K3CsH4O4 (P1, triclinic) was studied in RPA@r²SCAN (remark: doubtful: it includes the strain energy of another functional's geometry), where its E_form equals -1.4 eV per atom.
CaMgIn (I4/mmm) was studied in WC (remark: doubtful: it includes the strain energy of another functional's geometry), where its E_form equals -0.3 eV per atom.